Simulation summary

| crystal | space group | expt. | functional | result |
|---|---|---|---|---|
| rutile-type WO$_2$ | - | WO2 (monoclinic, P21/c): density 10.8 g/cm³ (298 K) | PBE | D$_{calc}$ 10.64 g/cm3; mean nearest-neighbor separation 1.979 Å; unit cell dimension a 4.992 Å; length of lattice vector c 2.704 Å; average W-site bond length (6 nearest neighbors) 2.031 Å |
| Nb1 Ni2 Zr1 | Pm | - | PBEsol | D$_{calc}$ 8.267 g/cm3; mean nearest-neighbor separation 2.552 Å; unit cell dimension a 3.164 Å; b 3.961 Å; length of lattice vector c 5.077 Å; conventional-cell β 107.8 degrees |